Computed values

Formula, Symmetry, System, Functional, Remark, Result
rutile TiO2, P4_2/mnm, "O monovacancy neighboring Mg substituting for Ti (V_O–Mg_Ti), charge +1, spin 1/2, about C1 symmetry, nucleus: Ti with 6 O at 1.87 to 2.10 Å, 4.54 Å from the atom with the most spin, mean of 2 alike", HSE06, this charge is never the stable one, isotropic part of the ⁴⁷Ti hyperfine tensor -0.18 MHz; ⁴⁷Ti anisotropic hyperfine coupling b (A∥ = a + 2b) -0.23 MHz; nuclear quadrupole coupling constant C_Q of ⁴⁷Ti -19.6 MHz; η 0.71; net unpaired spin inside the atomic Voronoi polyhedron 0.000 electrons; integrated p spin density inside the atomic PAW sphere 0.001 electrons
HfO2, Pca2_1, "Ti substituting for Hf neighboring Si substituting for Hf (Ti_Hf–Si_Hf), charge -3, spin 3/2, about C1 symmetry, nucleus: Ti with 7 O at 2.19 to 2.40 Å, part of the defect and with the most spin", DD-PBE0 on HSE06 geometries, "transition-metal guests' couplings missed their lab check; a state with opposed spins is lower; the ground state is unsure; much of the isotropic part may be the PAW potential's error; the electron may be partly the host's own; the orbital term is left out, and may be large", isotropic part of the ⁴⁷Ti hyperfine tensor 26.5 MHz